Calculated properties

compound & space group & case & functional & remark & calculated E_gap [eV] & experiment \\
\hline
InSbSe2Te & R3m & -1% equibiaxial strain in (0001) & PBEsol+D3(BJ) & - & 0.00 & - \\
TaZrCN & P4/mmm & +1.6% [001] uniaxial strain, lateral dimensions fixed & r2SCAN & - & 0.00 & - \\
TiO2 & P3_221 & - & GFN1-xTB (tight binding) & - & 3.13 & TiO2 (phase not stated): band gap 3.01 eV \\
HgCdSe2 & R3m & -2% equibiaxial strain in (0001) & r2SCAN & doubtful: the gap is so narrow that the bands may be crossed or inverted & 0.04 & - \\
gamma-Zn3P2O8 & P2_1/c & +2% [010] uniaxial strain, lateral dimensions fixed & LDA & - & 3.87 & - \\
GaInTeSe & Ima2 & [100] axis strained uniaxially by +1% & r2SCAN & - & 0.00 & - \\
L21 Pd2MnSb & - & - & PW91 & - & 0.00 & - \\
Bi2S3 & - & 2D sheet & PBEsol+D3(BJ) & - & 1.42 & - \\